Simulation summary

According to PBEsol, Ta₄ReWMnCr (space group Pm, no. 6) (2/2 superlattice) has a ΔH_f of -0.2 eV/atom.
At the SevenNet-l3i5 (machine-learned potential) level, CdHgOTe (space group P4̄, no. 81) (2/2 superlattice) (remark: doubtful: it relaxed to a cell whose proportions differ from the given one's by over 8%) shows a ΔH_f of -0.4 eV/atom.
At the RPA@r2SCAN level, VCo2Si3 (space group R3m) shows a ΔH_f of -0.3 eV/atom.
According to HSE06, Cs₂PdSb₂ (cesium palladium antimonide) (space group Cmcm, no. 63) has a lattice parameter a of 7.729 angstrom, a lattice parameter b of 15.29 angstrom, a unit-cell edge length c of 6.838 angstrom, a theoretical density of 5.060 g/cm³, an average nearest-neighbour interatomic distance of 3.085 angstrom and a mean interatomic distance between antimony and its 3 nearest neighbouring atoms of 2.703 angstrom.
As measured, InSe (phase not stated) has a formation enthalpy of -28.2 kcal/mol, or -0.611 eV/atom (298 K, combustion calorimetry). According to HSE06, B1 InSe has a ΔH_f of -0.5 eV/atom.
At the r2SCAN level, the Nb-Ni-Pt compound Nb₂NiPt (space group Pmm2, no. 25) (3/3 superlattice) shows a V/N of 15 Å3/atom.
At the SG4 level, Zn₂Hg₄TeSSe₄ (space group Cm, no. 8) (1/1 superlattice) shows a ΔH_f of -0.3 eV/atom.
At the LDA level, Y3TiO (space group Pm-3m) (remark: doubtful) shows a net spin moment of 0.0 μ_B/atom.